Simulation summary

crystal  space group  functional  WF [eV]
KAl3SnP4(11-20) surface  #156  r²SCAN+rVV10  4.18
MnVO3-II(120) surface  -  DFT-r2SCAN  4.68
Sc5SiSe4(110) surface  #87  DFT-r2SCAN  2.94
AcIn3(10-12) surface  #194  r²SCAN+rVV10  3.47